compound & space group & case & method & remark & result \\
\hline
zirconium titanium indium nitride (ZrTiInN) & P$\bar{6}$m2 & (11$\bar{2}$0) slab, 8.0 Å thick layer & r2SCAN meta-GGA & doubtful: it includes the strain energy of another functional's geometry & specific surface energy 1.71 J/m2 \\
rutile MoO$_{2}$ & P4$_{2}$/mnm & (100) slab, 4.6 Å thick layer & DFT (PBEsol) & - & mean density of states in a window of roughly ±0.2 eV centred on E$_{F}$ 0.735 states/eV per atom; spin polarisation of the electronic states near the Fermi level -20.44 % \\
ordered K$_{0.5}$Na$_{0.5}$BiHf$_{2}$O$_{6}$ & Pmm2 & - & HSE06@PBE & - & calculated E$_{g}$ 5.01 eV \\
ordered Hf$_{0.5}$Ti$_{0.5}$SSe & Pm & - & DFT-LDA & doubtful: it includes the strain energy of another functional's geometry & ΔH$_{f}$ -1.40 eV per atom \\
4H-SnS$_{2}$ & - & atomically thin sheet, layer number N = 1 & PBE+D3 & doubtful: it includes the strain energy of another functional's geometry & ΔH$_{f}$ -0.41 eV per atom \\
ordered CdSe$_{0.5}$Te$_{0.5}$ & R3m & (11$\bar{2}$0) slab, 4.5 Å thick layer & HSE06@PBE & - & calculated E$_{g}$ (direct) 2.606 eV \\
cobalt zinc oxide (CoZnO$_{3}$) & R$\bar{3}$ & - & DFT (PBE) & - & maximum local spin moment 0.692 Bohr magnetons \\
Li6CdTl5 & P3m1 & Al substituting for Li (site 6 of 6), 4.17% Al & DFT (PBEsol) & - & cell parameter a 4.773 Å; cell parameter along the c axis 12.31 Å; average of the 8 shortest interatomic distances from the doping site 2.939 Å; volumetric strain based on volume per atom 0.446 % \\
MgZn$_{4}$S$_{4}$O & Imm2 & - & DFT (PBEsol) & - & V/N 17.8 Å³ per atom \\
ordered TiSe$_{0.5}$S$_{0.5}$ & P$\bar{6}$m2 & (11$\bar{2}$0) slab, 6.6 Å thick layer & r2SCAN meta-GGA & - & mean density of states in a window of roughly ±0.2 eV centred on E$_{F}$ 0.651 states/eV per atom \\
B1 PbS & - & point defect In$_{Pb}$, x_In = 6.25% & HSEsol & - & net μ$_{spin}$ per cell 1 Bohr magnetons; maximum local spin moment 0.307 Bohr magnetons \\
SnSi$_{4}$C$_{3}$Ge$_{2}$ & Cm & - & PET-OMat-S (machine-learned potential) & - & ΔH$_{f}$ 0.25 eV per atom \\
2H-WTe$_{2}$ & - & atomically thin sheet, 4-layer & rVV10 & doubtful & direction-averaged hole mass m$_{h}$ (harmonic mean) 0.413 mₑ \\
Sc-Co-Sn compound ScCoSn & Fmmm & - & SevenNet-0 (machine-learned potential) & doubtful: it relaxed to a cell whose proportions differ from the given one's by over 8% & G$_{H}$ 13.18 GPa; E$_{VRH}$ 37.53 GPa \\
Ru-Cu-Al compound RuCuAl$_{4}$ & R$\bar{3}$m & - & rev-vdW-DF2 & - & mean density of states in a window of roughly ±0.4 eV centred on E$_{F}$ 0.392 states/eV per atom \\
ScBC & - & (11$\bar{2}$0) slab, ca. 7 Å thick, outermost scandium exchanged for lithium & DFT (PBEsol) & - & vacuum work function 3.73 eV \\